First-principles data

WC predicts that PdCu<sub>4</sub>Ag [F-43m] has a density of states within about 0.2 eV of the Fermi level of 0.408 states/eV per atom.
r2SCAN meta-GGA gives V5W2Cr [I4/mmm] a density of states within about 0.2 eV of the Fermi level of 1.098 states/eV per atom.
HISS predicts that MnCo2Al4 [R-3m] has a density of states within about 0.2 eV of the Fermi level of 0.254 states/eV per atom, a spin polarisation near the Fermi level of -35.23 % and a largest spin moment on one atom of 3.834 μB.
r2SCAN meta-GGA predicts that In<sub>3</sub>Ga<sub>2</sub>P<sub>2</sub>Bi<sub>3</sub> [R3m] (on the lattice of In3Ga2P2Sb3) has a density of states within about 0.2 eV of the Fermi level of 0.099 states/eV per atom.
AM05 predicts that Ir<sub>8</sub>Ag [I4/mmm] has a density of states within about 0.2 eV of the Fermi level of 1.155 states/eV per atom.
vdW-DF2 predicts that ReW₂S₄Se₂ [#8] (at 4 GPa) has a density of states within about 0.2 eV of the Fermi level of 0.597 states/eV per atom.
HISS gives Ti<sub>7</sub>Co [Im-3m] a density of states within about 0.2 eV of the Fermi level of 1.334 states/eV per atom.
r2SCAN meta-GGA gives YZrGe [P4/nmm] a density of states within about 0.2 eV of the Fermi level of 0.702 states/eV per atom, a shear modulus (Hill average) of 49.08 GPa, a Young's modulus (Hill average) of 123.9 GPa, an elastic constant C11 of 138.0 GPa, an elastic constant C12 of 71.20 GPa and an elastic constant C13 of 46.32 GPa.
HSE06 hybrid DFT gives Ir<sub>3</sub>Rh<sub>3</sub>Al<sub>2</sub> [Pmmm] a density of states within about 0.2 eV of the Fermi level of 0.598 states/eV per atom.
r2SCAN meta-GGA predicts that Ba2IrCuAl4 [Amm2] (+2.4% biaxial strain in the (100) plane, other dimensions held) has a density of states within about 0.2 eV of the Fermi level of 0.514 states/eV per atom, an energy relative to the unstrained cell of 10.56 meV/atom and a mean in-plane stress, positive in tension of 2.906 GPa.
MN15-L gives Rh<sub>2</sub>Ni<sub>3</sub> [I4/mmm] a density of states within about 0.2 eV of the Fermi level of 1.030 states/eV per atom, a spin polarisation near the Fermi level of -68.40 % and a largest spin moment on one atom of 1.041 μB.
HSE06 hybrid DFT gives TiAlMo<sub>5</sub> [Fmm2] a density of states within about 0.2 eV of the Fermi level of 0.529 states/eV per atom.